Formula	Space group	Theory	Result
Ga₂₃O₂₇N₅	P1	r2SCAN	2p-projected electron count per N site in the occupied bands 4.3; N 2p-band center vs. VBM (occupied states) -2.63 eV
La₈Co₃Ru	Cm	r2SCAN	average atomic basin volume of lanthanum from Bader analysis 35.6 Å3; average atomic basin volume of cobalt from Bader analysis 26.3 Å3; average atomic basin volume of ruthenium from Bader analysis 31.8 Å3
BaBiAsO6	P312	r2SCAN	formation energy per atom -1.7 eV per atom
TaNi₂Cu	I4/mmm	r2SCAN	L* value 79; a* coordinate in CIELAB color space 1; b* 4; CIELAB chroma 4
Ta₃W₂Ir	P4/mmm	r2SCAN	average atomic basin volume of tantalum from Bader analysis 14.0 Å3; average atomic basin volume of tungsten from Bader analysis 18.6 Å3; average atomic basin volume of iridium from Bader analysis 20.5 Å3
V₄FeRu	P4/mmm	r2SCAN	V–Fe nearest-neighbor distance 2.54 Å; nearest-neighbour spacing d(V–V) 2.57 Å; V–Ru nearest-neighbor distance 2.59 Å
Ba₂Zn₃	Cmcm	r2SCAN	spectral extent of optical hyperbolicity 0.00 eV; average imaginary part of the interband relative permittivity (800–2500 nm) 41
RbCdI₃·H₂O	Cc	HSE06	calculated direct band gap 3.63 eV; calculated energy gap including spin-orbit interaction 3.29 eV; calculated minimum direct band gap with spin-orbit coupling 3.29 eV
ZrNb₂Mo₂	Cmcm	r2SCAN	4d-projected electron count per Zr site in the occupied bands 3.0; centroid of the occupied Zr 4d PDOS (E_F = 0) -1.71 eV; 4d-projected electron count per Nb site in the occupied bands 4.2; centroid of the occupied Nb 4d PDOS (E_F = 0) -1.85 eV; 4d-projected electron count per Mo site in the occupied bands 5.3; centroid of the occupied Mo 4d PDOS (E_F = 0) -1.76 eV
C₁₂H₁₃BF₂O₄	P1̄	r2SCAN+rVV10	effective electron mass at 18° to the [11̄0] direction 9.2 mₑ; electron effective mass m_e* at 18° from c 27 mₑ
La₂CuCoO₆	R3̄	r2SCAN+U	hydrostatic pressure coefficient of the energy gap 1.6 meV/GPa; calculated volumetric deformation potential of the energy gap -0.28 eV; calculated direct-gap volume deformation potential a_V -1.10 eV; volume scaling exponent of the magnetic moment 0.19; bulk modulus 179 GPa
Y₂PtSi	P2₁/m	r2SCAN	unscreened plasma frequency 2.26 eV; r.m.s. Fermi speed 4.20 ×10⁵ m/s; figure of merit ρ_0λ 43.4 ×10⁻¹⁶ Ω m²; min. plasma freq. 1.10 eV; highest plasma frequency ω_p in any direction 2.84 eV; best-axis ρλ 28.1 ×10⁻¹⁶ Ω m²